Calculated properties

Compound & Space group & System & Functional & Remark & Result \\
\hline
In2S3 & R-3c, #167 & substitutional silver on the indium site, on 1 of 16 sublattice sites & r2SCAN meta-GGA & - & net spin magnetic moment per cell 2 μ_B; maximum spin magnetic moment on a single atom 0.377 μ_B \\
Al3Ga2NP4 & P1, #1 & - & PBE0 & doubtful: it includes the strain energy of another functional's geometry & alloy formation enthalpy from the I-4 parent compounds Al5NP4 and Ga5NP4 -21.09 meV/atom \\
Na2CoF2Cl2 & C2/m & - & GGA-PBEsol & - & cell length a 11.77 angstrom; lattice parameter b 3.590 angstrom; lattice parameter c 6.364 angstrom \\
CoNi4Pd & Cmmm, #65 & - & HSE06 hybrid DFT & doubtful: the cell isn't fully relaxed & electronic density of states near the Fermi level (within about 0.4 eV) 0.325 states/eV per atom; spin polarization near the Fermi level -38.81 %; maximum spin magnetic moment on a single atom 2.392 μ_B \\